{"formula": "HfTaWMo", "sg": "Pmmm, orthorhombic", "case": "on the lattice of TiTaWMo", "xc": "r²SCAN", "density of states within about 0.2 eV of the Fermi energy [states/eV per atom]": 1.077, "mean Fermi velocity ⟨v_F⟩ [10⁵ m/s]": 5.676, "direction-averaged Drude plasma frequency [eV]": 8.689, "⟨ρλ⟩ (orientational average) [10⁻¹⁶ Ω m²]": 4.654}
{"formula": "SnZr3CGe3", "sg": "P3m1, trigonal", "xc": "MS-B86bl", "enthalpy of formation [eV/atom]": 0.22}
{"formula": "SrMg2PtIn", "sg": "I4mm, tetragonal", "xc": "r²SCAN", "ρλ along the c-axis [10⁻¹⁶ Ω m²]": 12.57}
{"formula": "InAl3AsSb3", "sg": "R3m, rhombohedral", "xc": "GGA-PBEsol", "orientationally averaged effective hole mass (harmonic average) [m_0]": 0.153, "G_VRH [GPa]": 28.18, "Young's modulus E in the Hill approximation [GPa]": 72.07, "elastic constant C11 [GPa]": 97.17, "elastic constant C12 [GPa]": 35.31}
{"formula": "Hg2Cd2Se3Te", "sg": "Pm", "xc": "AM05", "V/N [Å^3/atom]": 30.6}
{"formula": "FeNi2Te4", "sg": "C2/m, monoclinic", "xc": "HSE", "remark": "without LO-TO splitting", "maximum zone-center phonon frequency (no LO-TO splitting) [cm^-1]": 236}
{"formula": "KLiPdCl6", "sg": "P312, trigonal", "xc": "GGA-PBEsol", "elastic constant C13 [GPa]": 10.29, "elastic constant C33 [GPa]": 18.92, "elastic constant C44 [GPa]": 6.93, "polycrystalline Poisson's ratio ν (Hill average)": 0.307, "longitudinal acoustic velocity (polycrystalline average) [km/s]": 3.065, "shear sound speed (polycrystalline) [km/s]": 1.616}
{"formula": "ZrSnGe2O8", "sg": "Imm2", "xc": "GGA-PBEsol", "enthalpy of formation [eV/atom]": -2.09}
{"formula": "Ag3Tl2BiO6", "sg": "C2/m, monoclinic", "xc": "HSE", "V/N [Å^3/atom]": 16.9}
{"formula": "MoGeSi", "sg": "C2/m, monoclinic", "xc": "SevenNet-l3i5 (machine-learned potential)", "V/N [Å^3/atom]": 14.5}
{"formula": "HfRuTiSi2", "sg": "I-4m2", "xc": "MACE-MPA-0 (machine-learned potential)", "B_0 [GPa]": 169}
{"formula": "CsRbMg2Sb2", "sg": "P4mm, tetragonal", "xc": "r²SCAN", "V/N [Å^3/atom]": 35.7}